r²SCAN+rVV10 gives the reaction Si-C + H2O → Si-OH + H-C of one molecule with one Si-C bond in organosilicate glass (SiCOH) with CH2 as a quarter of its bridges (modelled as Si32C16O48H32) (at one 1.86 Å bond picked as typical, with the attacked Si bonded to 2 O and 2 C, and the leaving C to 2 H and 2 Si at angles of 108°, 110° and 118° to the bond, in the product) (remark: the glass is a bond-switching model) a distance between the attacked Si and the leaving C of 3.63 Å, an interatomic distance from the attacked Si center to the O of the reacting molecule of 1.64 Å, a distance between the O of the molecule and the transferred H of 2.51 Å and a C(leaving)–H(transferred) distance of 1.09 Å. r²SCAN+rVV10 predicts that the reaction Si-CH3 + HF → Si-F + CH4 of one molecule with one Si-CH3 bond in porous OSG (SiCOH) network of composition Si$_{27}$C$_{18}$O$_{45}$H$_{54}$ with three Si atoms for every two methyl groups (at one 1.84 Å bond picked for a low transition state, with the attacked Si bonded to O at 1.62, O at 1.62, O at 1.63 and C at 1.84 Å, and the leaving C to H at 1.09, H at 1.09, H at 1.10 and Si at 1.84 Å at angles of 110°, 111° and 111° to the bond, with the molecule beside it, before it reacts) (remark: the glass is a bond-switching model) has a distance between the attacked Si and the leaving C of 1.84 Å, an interatomic distance from the attacked Si center to the F of the reacting molecule of 4.13 Å, a distance between the F of the molecule and the transferred H of 0.95 Å and a C(leaving)–H(transferred) distance of 3.04 Å. r²SCAN+rVV10 predicts that the reaction Si-C + HF → Si-F + H-C of one molecule with one Si-C bond in silicon oxycarbide (amorphous, 9 at% C, 0 at% H, model formula Si$_{42}$C$_{10}$O$_{64}$) (at one 1.97 Å bond picked for a low transition state, with the attacked Si bonded to 2 O and 2 C, and the leaving C to 4 Si at angles of 84°, 104° and 129° to the bond, with the molecule beside it, before it reacts) (remark: the glass is a bond-switching model) has a distance between the attacked Si and the leaving C of 1.97 Å, an interatomic distance from the attacked Si center to the F of the reacting molecule of 2.86 Å, a distance between the F of the molecule and the transferred H of 0.95 Å and a C(leaving)–H(transferred) distance of 3.55 Å. r²SCAN+rVV10 predicts that the reaction Si-CH3 + H2S → Si-SH + CH4 of one molecule with one Si-CH3 bond in hydrogenated amorphous silicon carbonitride (a-SiCN:H, 39 at.% H, Si$_{36}$N$_{22}$C$_{28}$H$_{54}$ cell) (at one 1.87 Å bond picked as typical, with the attacked Si bonded to 1 H and 3 C, and the leaving C to 3 H and 1 Si at angles of 105°, 113° and 114° to the bond, with the molecule beside it, before it reacts) (remark: the glass is a bond-switching model) has a distance between the attacked Si and the leaving C of 1.88 Å, an interatomic distance from the attacked Si center to the S of the reacting molecule of 4.01 Å, a distance between the S of the molecule and the transferred H of 1.34 Å and a C(leaving)–H(transferred) distance of 2.62 Å.